DFT results

With r2SCAN+SOC, we obtain for a neutral vacancy on the phosphorus sublattice (V_P) (3-fold site) in MoNiP [P-62m, No. 189] (27-atom host supercell) a density of states within about 0.4 eV of the Fermi level of 0.588 states/eV per atom.
With PBE, we obtain for a neutral vacancy on the germanium sublattice (V_Ge) in Si2CGe [Pmm2, No. 25] (32-atom host supercell) a density of states within about 0.4 eV of the Fermi level of 0.186 states/eV per atom.